r2SCAN+D3(BJ) predicts that monoclinic Te2AsPCl2 (space group #8) has a directionally averaged hole effective mass (harmonic mean) of 0.704 m_e, a GH of 16.49 GPa, a VRH-averaged elastic modulus E of 39.52 GPa and a νH of 0.199.

WC gives trigonal LaGeNbO6 (space group #163) (remark: doubtful) a directionally averaged hole effective mass (harmonic mean) of 1.713 m_e.

r²SCAN predicts that monoclinic indium arsenate (space group #14) (remark: doubtful: two programs disagree under PBEsol) has a directionally averaged hole effective mass (harmonic mean) of 1.600 m_e.

GGA-PBEsol gives Cu3AuS2 (space group R32) (+4.5% uniaxial strain along [0001], other dimensions held) a directionally averaged hole effective mass (harmonic mean) of 1.574 m_e, an E_strained − E_unstrained of 7.360 meV atom⁻¹ and a σ_uniaxial (tensile > 0) of 2.716 GPa.